{"formula": "CuNiPtO4", "sg": "Imma", "xc": "r2SCAN+U", "Cu spin moment magnitude (with SOC) [μB]": 0.47, "Ni spin moment magnitude (with SOC) [μB]": 1.57, "net spin moment with SOC [μB per formula unit]": 1.01}
{"formula": "SrMn2O6", "sg": "P-31m", "xc": "r2SCAN+U", "remark": "metallic, and in good metals electrons carry most of the heat", "bulk/shear modulus ratio": 3.11, "speed of sound (longitudinal) [km/s]": 5.87, "sound velocity vT (shear mode) [km/s]": 2.78, "Debye sound velocity vD [km/s]": 3.13, "characteristic Debye temperature Θ [K]": 401, "κph,min [W/m·K]": 1.2}